Calculated properties

| Compound | Symmetry | Theory | Remark | Result |
|---|---|---|---|---|
| PbAcPuO6 | P-31c | r2SCAN+U | - | occupation n_2p per O atom 4.5; centre of gravity of the occupied O 2p states with respect to the top of the valence band -2.26 eV |
| monoclinic LiPuNb<sub>2</sub>N<sub>4</sub> | P2/m, #10 | DFT-HSE06 | - | calculated E<sub>gap</sub> 0.00 eV |
| orthorhombic Zr<sub>3</sub>BTe | Cmcm, #63 | DFT-r2SCAN | - | bulk modulus 123 GPa |
| YZn8 | I4/mmm | DFT-r2SCAN | - | occupation n_4d per Y atom 3.3; DOS-weighted average of E − E<sub>F</sub> over occupied Y 4d states -2.14 eV; occupation n_3d per Zn atom 10; DOS-weighted average of E − E<sub>F</sub> over occupied Zn 3d states -7.74 eV |
| tetragonal Ba<sub>2</sub>Au<sub>3</sub>In<sub>4</sub>Ga | P-4m2, #115 | DFT-r2SCAN | - | volumetric mass density 8.79 g/cm^3 |
| Li2CaGeBr6 | C2/c | r2SCAN+rVV10 shifted to the HSE06 gap | - | refractive index n (λ → ∞) 1.93; high-frequency dielectric constant ε<sub>∞</sub> 3.71; refractive index at 589 nm 1.99; Δn (long-wavelength limit) 0.039; birefringence at 589 nm 0.049; Abbe number V<sub>d</sub> 20 |
| tetragonal YPt<sub>6</sub>Ge | P4/mmm, #123 | DFT-r2SCAN | - | calculated fundamental gap including spin–orbit effects 0.00 eV |
| hexagonal Mg<sub>3</sub>Rh<sub>2</sub>ZnIn<sub>3</sub> | P-62m, #189 | DFT-r2SCAN | metallic, and in good metals electrons carry most of the heat | B/G 2.47; longitudinal elastic wave velocity (v<sub>l</sub>) 4.32 km/s; transverse elastic wave velocity v<sub>t</sub> 2.22 km/s; average sound speed v<sub>avg</sub> 2.48 km/s; θ<sub>D</sub> 280 K; minimal lattice thermal conductivity (k<sub>min</sub>) 0.70 W/mK |
| cubic YSc<sub>3</sub>O<sub>6</sub> | Ia-3, #206 | DFT-r2SCAN | - | occupation n_4d per Y atom 1.2; centre of gravity of the occupied Y 4d states with respect to the top of the valence band -2.46 eV; occupation n_3d per Sc atom 1.2; centre of gravity of the occupied Sc 3d states with respect to the top of the valence band -2.28 eV; occupation n_2p per O atom 5.0; centre of gravity of the occupied O 2p states with respect to the top of the valence band -1.80 eV |
| monoclinic Ba<sub>2</sub>Ir<sub>3</sub>O<sub>8</sub> | C2/m, #12 | DFT-r2SCAN | - | bulk modulus 121 GPa |
| rhombohedral CoGa<sub>4</sub> | R-3m, #166 | DFT-r2SCAN | - | interband imaginary permittivity ε″ at 3 eV 19; interband imaginary permittivity ε″ at 5 eV 5.7 |
| tetragonal BaMn<sub>2</sub>AmO<sub>5</sub> | P4/mmm, #123 | r2SCAN+U | - | magnetic polarization J 0.57 T; spin polarization of the density of states at the Fermi level 42 % |
| Sc2Ni3Pt3 | Pmmm | DFT-r2SCAN | - | C<sub>11</sub> 275 GPa; C<sub>12</sub> 140 GPa; C<sub>13</sub> 139 GPa; C<sub>22</sub> 288 GPa; C<sub>23</sub> 145 GPa; C<sub>33</sub> 282 GPa |
| rhombohedral NdPaO<sub>4</sub> | R-3m, #166 | DFT-HSE06 | 4f levels left out | calculated smallest direct gap 5.12 eV; calculated fundamental gap including spin–orbit effects 4.75 eV; calculated direct band gap with SOC 4.85 eV |
| FeCr2Ti3(PO4)6 | P1 | r2SCAN+U | - | occupation n_3d per Fe atom 6.1; centre of gravity of the occupied Fe 3d states with respect to the top of the valence band -3.40 eV; occupation n_3d per Cr atom 4.3; centre of gravity of the occupied Cr 3d states with respect to the top of the valence band -2.08 eV; occupation n_3d per Ti atom 1.9; centre of gravity of the occupied Ti 3d states with respect to the top of the valence band -6.52 eV |
| hexagonal Zr<sub>2</sub>Nb<sub>3</sub>Ru | P6<sub>3</sub>/mmc, #194 | DFT-r2SCAN | - | closest Nb–Ru contact distance 2.68 Å; closest Zr–Nb contact distance 3.09 Å |
| monoclinic Na<sub>2</sub>Mn(PO<sub>4</sub>)F | P2<sub>1</sub>/c, #14 | DFT-HSE06 | - | magnitude of the largest Mn magnetic moment within atomic spheres 4.27 Bohr magnetons |
| triclinic WTeSe<sub>3</sub>Br | P-1, #2 | r2SCAN+rVV10 | - | cell volume per atom 26.9 A^3/atom |
| trigonal Co<sub>2</sub>Al<sub>2</sub>Si | P-3m1, #164 | DFT-r2SCAN | - | modulus of rigidity (G) 105 GPa; E 263 GPa; Poisson's coefficient ν 0.25; volumetric mass density 5.24 g/cm^3; modulus of hydrostatic compression 175 GPa; universal elastic anisotropy (A<sub>U</sub>) 0.17 |
| cubic CaRh<sub>2</sub>Sn | Fm-3m, #225 | DFT-r2SCAN | - | average Bader charge of Ca 1.26 e; average Bader charge of Rh -0.80 e; average Bader charge of Sn 0.34 e |
| orthorhombic KWO<sub>2</sub>F<sub>3</sub> | Imma, #74 | DFT-r2SCAN | - | cell volume per atom 16.2 A^3/atom |
| triclinic C<sub>14</sub>H<sub>10</sub>F<sub>6</sub>N<sub>2</sub> | P-1, #2 | r2SCAN + spin-orbit coupling | - | E<sub>g</sub> (r2SCAN+SOC) 3.19 eV |
| cubic ZrCo<sub>4</sub>Ni | F-43m, #216 | DFT-r2SCAN | - | Zr-4d N(E<sub>F</sub>) per eV per Zr atom 0.60; Co-3d N(E<sub>F</sub>) per eV per Co atom 1.13; Ni-3d N(E<sub>F</sub>) per eV per Ni atom 1.22 |
| Zr2ZnB2 | Cmmm | DFT-r2SCAN | - | C<sub>44</sub> 145 GPa; C<sub>55</sub> 183 GPa; C<sub>66</sub> 139 GPa |
| tetragonal Fe<sub>2</sub>CoRh | P4/mmm, #123 | DFT-r2SCAN | - | EFG tensor eigenvalue V<sub>zz</sub> for Fe 1.13 ×10²¹ V/m²; EFG asymmetry parameter η at the Fe site 0.96; EFG tensor eigenvalue V<sub>zz</sub> for Co 0.50 ×10²¹ V/m²; EFG asymmetry parameter η at the Co site 0.00; Co quadrupolar coupling constant C<sub>Q</sub> (absolute value) 5.04 MHz; highest NQR transition frequency for Co 1.08 MHz |
| cubic Mn<sub>2</sub>TiGe | Fm-3m, #225 | DFT-r2SCAN | - | interband imaginary permittivity ε″ at 3 eV 12; interband imaginary permittivity ε″ at 5 eV 11 |
| CaLaAg | P-62m | DFT-r2SCAN | - | ⟨V<sub>Bader</sub>⟩(Ca) 17.0 Å^3; ⟨V<sub>Bader</sub>⟩(La) 35.0 Å^3; ⟨V<sub>Bader</sub>⟩(Ag) 41.6 Å^3 |
| orthorhombic BaCaInN | Cmcm, #63 | r2SCAN+rVV10 | - | reflectivity at 450 nm 37 %; reflectivity at 550 nm 41 %; reflectivity at 633 nm 35 %; reflectivity at 650 nm 34 % |
| tetragonal Nb<sub>5</sub>B<sub>2</sub>As | I4/mcm, #140 | DFT-r2SCAN | - | absorption cross section per unit volume of a small sphere in water from 400 to 700 nm 12 μm²/μm³; absorption cross section per unit volume of a small sphere in water from 700 to 1350 nm 4.6 μm²/μm³ |
| tetragonal Ti<sub>2</sub>Fe<sub>2</sub>IrPtGa<sub>2</sub> | P-4m2, #115 | DFT-r2SCAN | - | modulus of rigidity (G) 83.6 GPa; E 217 GPa; Poisson's coefficient ν 0.30; volumetric mass density 11.1 g/cm^3; modulus of hydrostatic compression 180 GPa; universal elastic anisotropy (A<sub>U</sub>) 0.83 |
| hexagonal Gd<sub>6</sub>CoTe<sub>2</sub> | P-62m, #189 | r2SCAN+rVV10 | - | Gd-5d N(E<sub>F</sub>) per eV per Gd atom 0.82; Gd-4f N(E<sub>F</sub>) per eV per Gd atom 0.043; Co-3d N(E<sub>F</sub>) per eV per Co atom 0.99; Te-5s N(E<sub>F</sub>) per eV per Te atom 0.015; Te-5p N(E<sub>F</sub>) per eV per Te atom 0.074 |
| C7H16F3NO3S | P-1 | r2SCAN+rVV10 | - | hole eff. mass (2° from c) 13 m_e |